{"compound": "substitutional fluorine impurity (F_O) in amorphous InGaZnO4 prepared by melt quenching at 270 K/ps", "system": "O site with Ga–O = 1.80 Å and In–O = 2.16, 2.17 Å before defect formation", "method": "HISS", "remark": "a learned potential made the glass; not checked against measurements; one site in one model", "(-1/+1) CTL below the CBM [eV]": 0.00}